Relaxed structures from a DFT study of a Ge vacancy near the interface of HfO2 on Ge(001)

They can include metastable forms and reference structures, such as a clean host or a free molecule. Learned potentials proposed many of the starting structures, and made any amorphous part.

A periodic cell (Ge175H8Hf74O172, charge +4), relaxed in HSE06:
429
Lattice="11.3521 11.3521 0 -11.3521 11.3521 0 -0.0988 -0.4446 27.7928" pbc="T T T"
Ge 0.353 2.469 0.49
Ge -3.212 5.543 0.529
Ge 5.92 7.946 0.517
Ge -5.498 7.97 0.491
Ge -0.258 8.77 0.475
Ge 0.357 13.807 0.498
Ge -3.143 16.886 0.514
Ge -0.248 20.154 0.465
Ge -8.686 11.445 0.579
Ge 2.661 11.44 0.603
Ge 3.322 5.017 0.672
Ge -2.558 11.278 0.704
Ge 8.794 11.287 0.685
Ge -6.222 14.614 0.661
Ge 5.111 14.616 0.664
Ge 3.304 16.375 0.668
Ge -1.533 7.026 1.688
Ge -4.274 9.789 1.724
Ge 7.106 9.792 1.734
Ge -1.506 18.395 1.689
Ge 1.477 4.099 1.95
Ge 4.245 6.907 1.95
Ge 4.21 12.748 1.934
Ge -7.141 12.751 1.926
Ge 1.308 9.926 1.968
Ge -4.387 15.477 2.03
Ge 1.471 15.45 1.952
Ge 6.937 15.473 2.048
Ge 4.215 18.269 1.951
Ge 1.313 21.308 1.972
Ge -1.252 1.394 2.068
Ge -1.248 12.737 2.084
Ge -0.053 5.613 3.159
Ge 2.805 8.436 3.249
Ge -5.686 11.239 3.197
Ge 5.687 11.245 3.193
Ge -0.041 16.978 3.163
Ge -2.867 8.418 3.255
Ge -2.84 14.118 3.349
Ge 8.512 14.119 3.345
Ge -2.842 19.781 3.265
Ge 2.783 19.795 3.255
Ge -11.323 11.295 3.537
Ge 0.03 11.266 3.534
Ge -8.56 14.041 3.456
Ge 2.797 14.045 3.455
Ge -5.683 16.965 3.469
Ge 5.647 16.975 3.468
Ge 1.378 6.995 4.64
Ge -1.424 4.24 4.711
Ge -7.112 9.86 4.681
Ge 4.263 9.856 4.665
Ge -4.269 12.633 4.681
Ge 7.103 12.629 4.684
Ge -1.43 15.6 4.706
Ge 1.376 18.353 4.661
Ge -4.253 7.06 4.783
Ge 7.102 7.069 4.783
Ge -1.474 9.805 4.758
Ge -7.126 15.507 4.8
Ge 4.228 15.508 4.804
Ge -1.456 21.172 4.768
Ge -9.926 12.712 4.942
Ge 1.436 12.682 4.914
Ge 2.784 5.613 6.131
Ge -0.009 8.389 6.114
Ge -2.875 11.256 6.143
Ge -5.67 14.064 6.136
Ge 5.708 14.075 6.126
Ge 2.798 16.968 6.128
Ge -0.011 19.747 6.137
Ge -0.036 2.848 6.232
Ge -2.829 5.627 6.174
Ge -5.71 8.458 6.159
Ge 5.66 8.484 6.167
Ge -8.485 11.233 6.221
Ge 2.913 11.247 6.198
Ge 8.505 11.273 6.154
Ge -0.017 14.18 6.179
Ge -2.824 16.998 6.177
Ge 4.205 7.027 7.541
Ge 1.44 9.796 7.512
Ge -1.482 12.725 7.532
Ge -4.271 15.531 7.524
Ge -1.452 1.362 7.589
Ge -4.247 4.16 7.551
Ge -7.132 7.014 7.561
Ge -1.388 7.019 7.598
Ge -4.292 9.895 7.578
Ge 7.109 9.882 7.579
Ge -7.077 12.694 7.604
Ge 4.324 12.694 7.597
Ge 1.42 15.584 7.59
Ge -1.404 18.384 7.623
Ge 1.402 21.151 7.576
Ge 1.409 4.287 7.651
Ge -5.682 5.589 8.948
Ge 5.633 5.593 8.931
Ge 0.054 11.292 8.868
Ge -0.023 -0.107 8.965
Ge -2.804 2.825 9.022
Ge 2.824 2.781 8.989
Ge -8.552 8.393 9.014
Ge -2.866 8.416 8.967
Ge 2.814 8.443 9.017
Ge 8.531 8.487 9.016
Ge -5.689 11.264 9.03
Ge 5.753 11.3 9.012
Ge -2.843 14.162 8.976
Ge 2.876 14.153 8.954
Ge 0.021 16.973 9.034
Ge -0.001 5.704 9.136
Ge -1.51 10.031 10.237
Ge 1.399 1.315 10.344
Ge 7.056 7.029 10.306
Ge 4.288 9.871 10.327
Ge 1.452 12.692 10.285
Ge 4.204 4.237 10.411
Ge -4.18 6.909 10.368
Ge -7.124 9.814 10.395
Ge -4.268 12.741 10.358
Ge 7.15 12.736 10.423
Ge -1.382 15.531 10.407
Ge 4.26 15.561 10.43
Ge -1.415 4.244 10.493
Ge 9.948 9.886 10.505
Ge 1.396 18.377 10.511
Ge 1.364 7.248 10.624
Ge -5.691 8.314 11.697
Ge 5.61 8.374 11.745
Ge 2.797 11.229 11.69
Ge -2.827 17.037 11.701
Ge 0.015 2.679 11.807
Ge -8.559 11.25 11.77
Ge -2.757 11.416 11.827
Ge 0.052 14.031 11.757
Ge -5.702 14.127 11.797
Ge 5.696 14.118 11.813
Ge 2.744 5.635 11.894
Ge -2.519 5.934 11.928
Ge 8.562 11.379 11.914
Ge 2.797 16.918 11.908
Ge 0.008 19.813 11.982
Ge -3.989 4.216 12.911
Ge 1.311 9.654 12.859
Ge -4.314 9.934 12.932
Ge 7.019 9.886 13.069
Ge 4.169 12.681 13.128
Ge -4.089 15.458 13.056
Ge 1.405 4.083 13.248
Ge -7.153 12.684 13.154
Ge -7.09 6.98 13.275
Ge 4.183 7.001 13.269
Ge -1.305 12.705 13.34
Ge 1.343 15.456 13.276
Ge -1.462 18.34 13.324
Ge -1.342 1.383 13.445
Ge -9.895 9.929 13.376
Ge -5.257 5.717 14.253
Ge -5.453 16.989 14.294
Ge 5.405 11.079 14.428
Ge -5.788 11.168 14.422
Ge -2.348 3.386 14.509
Ge 8.174 8.338 14.525
Ge 2.962 8.737 14.533
Ge -2.284 14.644 14.514
Ge -0.541 16.408 14.472
Ge -3.199 8.65 14.635
Ge -8.133 8.754 14.629
Ge 0.27 11.253 14.648
Ge 2.569 13.77 14.623
Ge 2.665 2.499 14.659
O 6.744 7.217 14.718
O -4.429 7.305 14.731
Ge -0.27 4.735 14.842
Ge 0.232 0.104 14.933
O -0.066 6.527 15.052
O -6.914 10.009 15.233
O 4.192 9.966 15.225
O 1.497 12.449 15.289
O 1.485 1.337 15.518
H 6.179 11.749 15.577
H -4.956 11.803 15.554
Ge -1.357 7.519 15.697
H -0.121 16.641 15.91
O -5.166 5.275 15.98
O 2.152 8.311 16.011
O -0.3 10.392 16.03
O -5.471 16.544 16.015
O -2.934 3.159 16.168
H 0.171 4.104 16.173
O 7.977 8.792 16.233
O -7.854 14.133 16.16
O 3.258 14.079 16.205
O -2.819 14.397 16.172
O 3.081 5.549 16.332
O -8.617 8.409 16.261
O -3.677 9.058 16.326
O 10.899 10.809 16.402
O 3.076 16.915 16.418
O -2.464 6.293 16.474
O -2.922 17.335 16.655
Hf -4.713 7.178 16.876
Hf 6.498 7.153 16.851
O 0.114 19.231 16.914
O 4.743 7.99 17.146
O -6.267 8.122 17.272
O -0.835 8.184 17.328
Hf 2.037 6.831 17.4
O 2.229 10.626 17.428
O -9.232 10.674 17.445
O -6.973 11.935 17.389
O 4.326 11.979 17.43
Hf -3.883 15.564 17.41
Hf 1.846 18.22 17.392
Hf -4.112 4.08 17.464
Hf -7.306 9.856 17.532
O 8.176 11.833 17.513
O 5.586 14.349 17.519
O -5.589 14.39 17.511
Hf 4.049 4.358 17.578
Hf 4.167 9.876 17.555
O -3.152 11.818 17.644
Hf -8.892 12.685 17.634
Hf 2.366 12.645 17.696
Hf 3.758 15.588 17.656
O 0.219 16.95 17.836
O 6.156 10.312 17.867
O 0.359 5.783 17.971
Hf 0.432 9.979 18.017
O 0.274 12.263 18.037
Hf 6.24 12.426 18.024
Hf 0.316 21.005 17.989
O 2.242 3.352 18.141
Hf 8.217 9.808 18.103
Hf -5.068 12.53 18.053
Hf -1.525 18.016 18.085
Hf -3.297 9.841 18.219
O 2.002 14.623 18.2
O 5.832 5.634 18.342
O -5.245 10.366 18.273
O -5.461 5.679 18.358
Hf -1.514 6.468 18.368
O 7.488 7.761 18.519
O 0.476 1.306 18.591
Hf -1.63 1.481 18.564
O -3.472 7.704 18.582
O -1.495 19.942 18.603
Hf -1.565 12.776 18.664
O 1.687 8.38 18.812
O -1.014 3.559 18.898
O -3.04 5.158 18.851
O 2.985 5.767 18.86
O -3.374 14.043 18.939
O 7.828 13.973 18.881
O -3.037 16.623 18.931
O 2.681 16.944 18.947
O 1.898 19.604 18.854
O -1.461 10.389 19.018
O -0.936 14.692 19.002
O 9.889 10.875 19.067
Hf 0.842 4.134 19.268
Hf 0.762 15.706 19.366
O -7.398 9.881 19.549
O 4.027 9.841 19.582
O -8.439 12.498 19.725
O 2.786 12.504 19.757
O -10.483 10.244 19.887
O 5.68 12.219 19.901
O -5.596 12.354 19.919
O -7.113 15.117 19.881
O 4.211 15.078 19.891
Hf -4.614 17.82 19.925
Hf -4.549 6.445 19.952
O 7.619 10.2 20.038
O 0.924 10.51 19.983
O -1.068 17.412 20.112
O -3.662 10.225 20.211
O -1.245 6.461 20.27
Hf -2.384 15.376 20.435
Hf -2.445 3.785 20.468
O -5.354 8.166 20.512
O -1.667 1.633 20.595
O 5.935 8.153 20.584
Hf -5.66 10.273 20.617
Hf -10.237 12.15 20.609
Hf -8.909 9.078 20.707
Hf 2.411 9.142 20.707
O -1.231 12.573 20.671
O 1.131 2.83 20.82
Hf 3.353 5.437 20.835
Hf 5.717 10.228 20.788
O 1.213 14.281 20.824
O 1.168 5.387 20.904
Hf 4.347 13.379 20.903
Hf -6.935 13.461 20.933
Hf 3.363 16.756 20.88
Hf 9.326 10.464 21.084
Hf 1.142 12.25 21.125
O 1.199 16.834 21.088
Hf -1.901 10.458 21.188
O -3.567 5.297 21.262
O 3.288 7.355 21.322
O -3.557 16.803 21.308
O 3.343 18.682 21.331
O -6.009 5.768 21.443
O 5.305 5.771 21.485
O -1.917 19.961 21.837
O -1.007 3.954 21.878
O -0.974 15.233 21.883
Hf -0.407 18.123 21.909
Hf -0.414 6.772 22.027
O -1.873 8.598 21.987
O -7.175 9.555 22.018
O -9.326 10.816 21.981
O -3.356 14.396 22.025
O 0.836 19.708 22.048
O 0.868 8.315 22.062
O 4.143 9.539 22.08
O 7.919 14.325 22.131
O 2.038 10.715 22.155
O 10.91 11.295 22.155
O -5.949 11.69 22.278
O 5.365 11.709 22.346
Hf 5.074 7.732 22.428
Hf -6.206 7.764 22.396
O -0.39 11.036 22.435
O 8.278 11.529 22.438
O 3.013 13.002 22.373
O -8.207 13.088 22.447
O 2.962 4.354 22.491
O -3.006 11.595 22.483
O -6.048 14.475 22.545
Hf 0.934 3.889 22.602
O 5.205 14.459 22.563
Hf 0.93 15.285 22.633
O 2.962 15.748 22.57
O 6.694 9.305 22.705
Hf -1.756 1.887 22.803
Hf -4.68 4.48 22.769
O -4.624 9.242 22.778
Hf -1.769 13.29 22.816
Hf -4.647 15.886 22.767
O 0.375 13.31 23.216
O -4.624 6.708 23.335
O 6.728 6.768 23.341
Hf -7.735 11.238 23.32
O -1.864 17.831 23.307
O 0.262 2.097 23.432
O -1.864 6.423 23.408
Hf 3.621 11.205 23.422
Hf 0.591 21.281 23.359
O 0.661 5.731 23.493
Hf 0.64 9.725 23.54
O 0.544 17.099 23.54
Hf 8.323 8.213 23.62
Hf -3.022 8.182 23.706
Hf -4.614 11.147 23.837
Hf 6.742 11.168 23.895
Hf -7.564 14.587 23.966
Hf 3.75 14.597 24.015
O -8.94 9.818 24.246
O -6.781 7.508 24.311
O -1.033 20.44 24.32
O -1.93 3.375 24.442
O 4.579 7.479 24.364
O 2.488 9.764 24.363
O -1.792 14.753 24.42
O -0.998 8.95 24.511
O 9.339 12.268 24.636
O 1.809 3.688 24.652
O -4.095 4.636 24.69
O 4.879 4.74 24.71
O 5.001 10.441 24.721
O -6.387 10.472 24.665
O -1.75 12.328 24.689
O 1.711 15.009 24.657
O -3.973 16.028 24.655
O 4.746 16.087 24.817
O -3.331 9.92 24.899
O 7.971 9.867 24.912
O 2.997 12.744 24.874
O -8.283 12.758 24.889
O -4.349 12.916 24.859
O 6.782 12.945 24.919
Hf -2.022 16.768 25.027
Hf -2.109 5.352 25.105
O -11.045 11.191 25.065
O 0.391 11.083 25.18
Hf 0.994 13.014 25.2
Hf 1.087 1.72 25.257
Hf -5.338 6.311 25.287
Hf 6.089 6.315 25.288
O -3.235 18.408 25.428
Hf 1.393 5.687 25.47
O -3.313 7.023 25.481
Hf 1.38 17.069 25.473
Hf -7.746 8.845 25.578
Hf -1.564 10.546 25.633
Hf 9.753 10.557 25.591
O 2.146 7.471 25.747
Hf 3.646 8.789 25.669
O 2.147 18.848 25.711
Hf -2.817 13.654 25.816
Hf 8.366 13.653 25.79
O -0.425 5.679 26.124
O -0.418 17.1 26.173
O -0.3 2.391 26.649
O -6.17 7.816 26.653
O 5.25 7.796 26.683
O -0.335 13.702 26.657
O -2.795 4.121 26.935
O 2.547 4.886 26.908
O -2.724 15.483 26.917
O 2.515 16.252 26.912
H 0.335 7.947 26.97
O -2.745 11.852 27.027
O 8.56 11.862 27.018
H -5.863 13.779 27.037
H 5.482 13.785 27.042
H 0.368 19.347 26.967
O -8.058 9.971 27.199
O 3.334 9.941 27.273
O -4.69 6.066 27.607
O -1.466 9.693 27.614
O 9.891 9.714 27.58
O -9.821 12.267 27.552
O 1.535 12.266 27.566
O -4.612 17.418 27.597

A periodic cell (Ge175H8Hf74O172, charge +3, net moment 1 μB), relaxed in HSE06:
429
Lattice="11.3521 11.3521 0 -11.3521 11.3521 0 -0.0988 -0.4446 27.7928" pbc="T T T"
Ge -0.326 20.218 0.424
Ge 0.401 2.488 0.496
Ge 5.922 7.945 0.521
Ge -5.553 7.983 0.519
Ge -0.266 8.764 0.495
Ge 0.342 13.794 0.489
Ge -3.15 16.88 0.523
Ge 3.315 5.029 0.62
Ge -3.26 5.562 0.576
Ge -8.71 11.425 0.622
Ge 2.663 11.438 0.593
Ge -6.236 14.613 0.647
Ge 3.309 16.387 0.648
Ge -2.569 11.278 0.717
Ge 8.711 11.392 0.67
Ge 5.114 14.629 0.692
Ge -1.554 7.033 1.71
Ge -4.291 9.793 1.732
Ge 7.09 9.817 1.731
Ge -1.533 18.426 1.671
Ge 4.235 6.902 1.936
Ge -7.151 12.753 1.928
Ge 4.198 12.75 1.934
Ge 1.453 15.466 1.912
Ge -1.27 1.446 2.042
Ge 1.501 4.115 1.955
Ge 1.312 9.927 1.968
Ge -4.399 15.466 2.028
Ge 4.176 18.271 1.977
Ge 1.266 21.29 1.969
Ge -1.253 12.732 2.093
Ge 6.916 15.484 2.098
Ge -0.059 16.993 3.14
Ge -0.058 5.609 3.161
Ge 2.802 8.431 3.249
Ge -5.697 11.246 3.205
Ge 5.668 11.248 3.202
Ge -2.884 8.427 3.271
Ge -2.86 19.798 3.263
Ge 2.739 19.794 3.269
Ge -2.851 14.114 3.354
Ge 2.778 14.065 3.435
Ge 8.504 14.129 3.367
Ge -0.011 -0.045 3.51
Ge 0.029 11.262 3.538
Ge -8.55 14.053 3.464
Ge -5.694 16.96 3.462
Ge 5.616 16.989 3.495
Ge 1.367 6.998 4.643
Ge -1.432 4.247 4.723
Ge -7.132 9.857 4.675
Ge 4.248 9.858 4.673
Ge -4.269 12.624 4.692
Ge 7.089 12.628 4.692
Ge -1.433 15.607 4.694
Ge 1.354 18.341 4.67
Ge -4.272 7.068 4.795
Ge 7.092 7.07 4.776
Ge -1.479 9.808 4.768
Ge 9.88 9.828 4.771
Ge -7.118 15.505 4.814
Ge 4.203 15.505 4.814
Ge -9.938 12.702 4.917
Ge 1.43 12.697 4.904
Ge 2.78 5.613 6.128
Ge -0.018 8.387 6.127
Ge -5.664 14.063 6.148
Ge 5.69 14.072 6.132
Ge 2.776 16.959 6.143
Ge -0.025 19.747 6.139
Ge -0.044 2.827 6.216
Ge -2.842 5.634 6.178
Ge -5.725 8.473 6.164
Ge 5.651 8.481 6.165
Ge -8.492 11.238 6.217
Ge -2.878 11.255 6.159
Ge 2.895 11.255 6.198
Ge 8.483 11.266 6.165
Ge -0.035 14.178 6.176
Ge -2.831 16.998 6.173
Ge 4.203 7.021 7.543
Ge 1.408 9.827 7.519
Ge -1.462 12.71 7.543
Ge -4.259 15.523 7.538
Ge -1.463 1.353 7.586
Ge -4.26 4.158 7.55
Ge 1.414 4.25 7.62
Ge -7.136 7.007 7.556
Ge -1.424 7.029 7.606
Ge -4.282 9.869 7.585
Ge 7.09 9.873 7.594
Ge -7.067 12.682 7.613
Ge 4.309 12.69 7.607
Ge 1.404 15.569 7.601
Ge -1.41 18.379 7.628
Ge 1.403 21.145 7.571
Ge 5.639 5.593 8.937
Ge -0.015 11.253 8.915
Ge -0.025 -0.114 8.955
Ge -2.823 2.809 9.018
Ge 2.833 2.778 8.989
Ge -5.685 5.59 8.956
Ge -8.547 8.386 9.011
Ge -2.854 8.455 9.005
Ge 2.804 8.462 8.992
Ge 8.524 8.479 9.022
Ge -5.661 11.26 9.033
Ge 5.723 11.284 9.03
Ge -2.829 14.147 8.983
Ge 2.857 14.137 8.975
Ge 0.011 16.962 9.048
Ge -0.034 5.641 9.071
Ge 1.4 1.308 10.329
Ge 7.063 7.02 10.325
Ge 1.431 12.658 10.287
Ge 4.224 4.226 10.419
Ge -4.173 6.907 10.366
Ge -7.097 9.796 10.38
Ge -1.309 9.794 10.415
Ge 4.257 9.863 10.362
Ge -4.208 12.702 10.385
Ge 7.135 12.724 10.427
Ge -1.38 15.512 10.431
Ge 4.256 15.557 10.434
Ge -1.434 4.225 10.483
Ge 1.373 7.128 10.479
Ge 9.951 9.881 10.499
Ge 1.401 18.37 10.51
Ge -5.683 8.302 11.719
Ge -8.535 11.242 11.726
Ge 2.766 11.223 11.731
Ge -2.825 17.02 11.728
Ge 0.012 2.674 11.79
Ge 5.615 8.373 11.755
Ge -2.684 11.343 11.805
Ge 0.054 14.001 11.781
Ge -5.654 14.115 11.791
Ge 5.692 14.115 11.824
Ge 2.756 5.653 11.894
Ge -2.517 5.921 11.932
Ge 8.571 11.377 11.909
Ge 2.799 16.916 11.922
Ge 0.014 19.811 11.974
Ge -3.991 4.206 12.924
Ge -4.285 9.919 12.941
Ge 1.29 9.671 12.954
Ge 7.029 9.894 13.073
Ge -7.12 12.657 13.11
Ge 4.164 12.674 13.124
Ge -4.085 15.453 13.11
Ge 1.416 4.08 13.214
Ge -7.103 6.987 13.304
Ge 4.182 7.027 13.292
Ge -9.873 9.944 13.331
Ge 1.347 15.445 13.282
Ge -1.443 18.337 13.331
Ge -1.342 1.391 13.445
Ge -1.285 12.654 13.376
Ge -5.27 5.702 14.263
Ge -5.45 17.018 14.317
Ge -5.789 11.137 14.42
Ge 5.437 11.11 14.437
Ge -2.355 3.378 14.538
Ge 8.204 8.355 14.523
Ge 2.992 8.796 14.549
Ge -2.242 14.613 14.523
Ge -0.524 16.405 14.489
Ge -3.182 8.616 14.647
Ge 2.591 13.778 14.638
Ge -8.635 13.857 14.586
O -4.417 7.272 14.741
Ge -8.178 8.761 14.658
Ge 0.324 11.239 14.722
Ge -0.265 4.702 14.809
O 6.795 7.215 14.754
Ge 0.284 0.132 14.884
O -0.114 6.486 15.02
O -6.954 10.021 15.258
O 4.273 9.972 15.259
O 1.524 12.484 15.402
O 1.534 1.367 15.485
H -4.982 11.797 15.553
H 6.226 11.82 15.556
Ge -1.375 7.459 15.751
H -0.115 16.637 15.933
O -5.189 5.262 15.995
O -5.447 16.579 16.048
H 0.18 4.069 16.141
O 2.278 8.311 16.063
O -0.277 10.364 16.095
O -7.759 14.122 16.07
O -2.887 3.192 16.231
O 3.153 5.506 16.227
O 8.046 8.803 16.245
O 3.349 14.087 16.186
O -2.696 14.376 16.21
O -3.702 9.042 16.322
O 2.569 19.814 16.27
O -0.348 22.113 16.343
O 3.09 16.901 16.403
O -2.475 6.242 16.566
O -2.872 17.328 16.695
Hf -4.789 7.196 16.876
Hf 6.63 7.155 16.894
O 0.095 19.113 16.909
O 4.856 7.963 17.184
O -6.385 8.112 17.212
Hf 2.217 6.783 17.397
O -0.748 8.026 17.354
O 2.253 10.571 17.445
O -9.168 10.78 17.431
O -6.917 11.986 17.403
O 4.336 11.955 17.421
O -5.462 14.385 17.432
Hf -3.743 15.568 17.439
Hf 1.852 18.123 17.406
Hf -4.096 4.133 17.498
Hf 4.241 4.408 17.469
Hf 4.204 9.828 17.549
O 8.208 11.919 17.5
Hf -8.775 12.772 17.549
O 5.625 14.35 17.507
Hf -7.28 9.893 17.558
O -3.137 11.758 17.614
Hf 2.382 12.592 17.635
Hf 3.826 15.577 17.646
O 6.203 10.322 17.791
Hf 0.508 20.918 17.82
O 0.62 5.643 17.957
Hf 0.466 9.869 18.04
Hf 6.231 12.429 17.993
O 0.192 16.934 17.962
O 2.464 3.412 18.109
Hf 8.279 9.923 18.07
O 0.314 12.208 18.083
Hf -4.998 12.539 18.073
Hf -1.494 18.182 18.133
Hf -3.318 9.776 18.231
O 2.05 14.568 18.157
Hf -1.295 6.161 18.334
O -5.259 10.354 18.267
O -5.564 5.652 18.364
O -5.278 16.963 18.374
O -1.378 20.234 18.474
Hf -1.716 1.668 18.624
O 0.424 1.697 18.558
O 7.721 7.731 18.557
O -3.725 7.755 18.569
Hf -1.539 12.652 18.638
O 3.428 5.913 18.732
O -1.111 3.926 18.819
O 1.755 8.322 18.83
O 1.973 19.593 18.806
O -3.128 5.262 18.947
O 7.818 14.056 18.928
O 2.692 16.901 18.927
O -1.466 10.333 19.018
O -3.396 13.926 18.954
O -0.937 14.581 19.017
O -2.833 16.521 19.005
Hf 0.882 3.855 19.178
O 9.797 11.185 19.302
Hf 0.782 15.551 19.315
O 4.067 9.791 19.583
O -7.418 9.922 19.581
O -10.481 10.268 19.744
O -8.491 12.545 19.704
O 2.797 12.454 19.745
O -6.961 15.069 19.841
Hf -4.635 6.474 19.945
O 5.709 12.193 19.877
O -5.592 12.32 19.932
O 4.191 15.058 19.867
O 7.604 10.125 19.991
O 0.931 10.44 19.985
Hf -4.418 17.793 19.981
O -1.17 6.813 20.116
O -1.116 17.998 20.112
O -3.687 10.195 20.227
Hf -2.459 15.114 20.459
Hf -2.43 3.996 20.558
O 1.427 5.193 20.623
O 6.013 8.096 20.596
O -5.44 8.178 20.576
Hf -10.291 12.119 20.561
O -1.625 2.041 20.678
Hf 3.474 5.401 20.692
Hf -8.945 9.088 20.699
Hf 2.416 9.053 20.717
Hf -5.683 10.263 20.657
O -1.321 12.521 20.672
Hf 5.724 10.182 20.793
O 1.209 14.207 20.83
O 0.999 2.754 20.889
Hf 4.354 13.348 20.86
Hf -6.933 13.435 20.912
Hf 3.307 16.738 20.867
O 1.095 16.774 21.018
Hf 9.241 10.42 21.119
Hf 1.172 12.182 21.091
Hf -1.929 10.396 21.202
O 3.317 7.288 21.336
O 3.257 18.67 21.333
O -3.638 5.442 21.354
O -3.476 16.648 21.353
O 5.406 5.731 21.484
O -6.093 5.777 21.478
O -0.906 4.612 21.723
O -1.009 15.147 21.84
Hf -0.416 18.203 21.917
O -1.913 19.978 21.943
Hf -0.617 6.799 22.026
O 0.811 8.296 22.036
O -9.39 10.848 21.958
O -1.977 8.555 22.061
O -7.261 9.54 22.059
O 4.16 9.479 22.078
O 2.044 10.67 22.15
O 10.833 11.362 22.115
O -3.395 14.248 22.098
O 0.819 19.789 22.071
O -3.354 3.146 22.242
O -5.969 11.65 22.302
O 8.198 11.598 22.327
O 5.364 11.67 22.323
O 3.022 4.344 22.405
Hf -6.291 7.745 22.441
Hf 5.097 7.671 22.415
O -0.405 11.005 22.427
O 3.046 12.964 22.362
O -8.204 13.079 22.443
Hf 0.981 4.045 22.494
O -3.023 11.493 22.532
O -6.034 14.417 22.537
O 5.216 14.448 22.475
O 2.913 15.673 22.51
Hf 0.88 15.259 22.619
O 6.732 9.319 22.703
Hf -1.833 1.875 22.82
Hf -4.77 4.536 22.834
Hf -1.759 13.19 22.839
Hf -4.649 15.827 22.807
O -4.699 9.194 22.862
O 0.375 13.273 23.225
Hf -7.787 11.251 23.328
O 0.137 2.301 23.379
O 0.73 5.879 23.41
O -4.711 6.669 23.437
O 6.769 6.756 23.357
Hf 3.629 11.162 23.405
O -1.834 17.846 23.355
Hf 0.516 21.356 23.375
O -1.945 6.42 23.512
Hf 0.637 9.682 23.532
O 0.581 17.079 23.528
Hf 8.316 8.204 23.685
Hf -3.1 8.169 23.799
Hf -4.651 11.128 23.883
Hf 6.742 11.195 23.894
Hf 3.743 14.517 23.939
Hf -7.567 14.595 23.913
O -9.048 9.912 24.311
O -6.867 7.502 24.357
O 4.609 7.466 24.364
O 2.488 9.734 24.352
O -1.768 14.726 24.421
O -1.058 20.519 24.393
O -1.97 3.361 24.507
O 1.813 3.779 24.547
O -1.025 8.937 24.522
O 4.937 4.735 24.614
O 8.934 12.275 24.582
O 1.73 14.973 24.642
O 4.77 16.075 24.63
O 5.01 10.415 24.709
O -6.457 10.482 24.691
O -1.765 12.295 24.706
O -3.943 15.999 24.69
O -4.136 4.519 24.808
O 2.994 12.697 24.85
O 6.459 13.022 24.835
O 7.912 9.855 24.95
O -8.346 12.816 24.878
O -4.356 12.892 24.888
O 0.119 0.049 24.963
O -3.369 9.904 24.968
Hf -1.998 16.741 25.039
Hf 1.033 1.874 25.174
Hf -2.14 5.336 25.194
O 0.385 11.056 25.178
Hf 1.002 12.987 25.199
Hf 6.111 6.3 25.298
Hf 1.405 5.742 25.408
Hf -5.42 6.288 25.355
Hf 1.404 17.06 25.448
O -3.22 18.381 25.47
O -3.397 6.983 25.558
Hf -7.815 8.87 25.599
Hf 9.643 10.667 25.602
Hf 3.683 8.799 25.661
Hf -1.563 10.524 25.653
Hf 8.027 13.808 25.692
O 2.076 18.878 25.708
O 2.167 7.497 25.768
Hf -2.811 13.65 25.825
O -0.409 5.701 26.081
O -0.378 17.045 26.178
O -0.348 13.676 26.645
O -0.141 2.543 26.667
O -6.239 7.806 26.677
O 5.267 7.792 26.68
O 2.572 4.884 26.835
O 2.651 16.29 26.842
O -2.705 15.466 26.941
H 0.245 19.407 26.901
O -2.832 4.13 26.992
H 0.313 7.932 26.986
O -2.743 11.852 27.042
O 8.431 11.973 27.002
H -5.864 13.77 27.028
H 5.508 13.828 27.063
O -8.067 9.945 27.25
O 3.358 9.955 27.262
O -1.472 9.687 27.631
O 9.825 9.819 27.565
O -9.868 12.195 27.585
O 1.533 12.262 27.554
O -4.629 17.397 27.6
O -4.771 6.047 27.651
